DFT results

| Formula | Case | Functional | Mean length of its N-Si bonds to the surface (before the kick) [Å] | Bader charge of the kicked N (before the kick) [e] | Mean Bader charge of the Si bonded to it (before the kick) [e] |
|---|---|---|---|---|---|
| rearranged form of bare β-Si3N4(0001) | recoil ejection of N from the surface, kick along the outward normal to the N atom, which has 3 N-Si bonds to the surface and lies 0.46 Å below the highest atom, 1.50 nm² cell at 0 K | r²SCAN | 1.80 | -2.21 | 3.00 |